First-principles data

SiH2Cl2/c(2×2)-Cl/Cu(100), θ(Cl) = 0.5 ML in fourfold hollow sites, 0.99 intact molecules per nm² / r2SCAN+rVV10 / closest-contact distance between adsorbate Si and surface Cl atoms not bonded to each other: 3.64 angstrom / maximum change in Si–Cl bond length upon adsorption: 0.002 angstrom / maximum change in Si–H bond length upon adsorption: -0.001 angstrom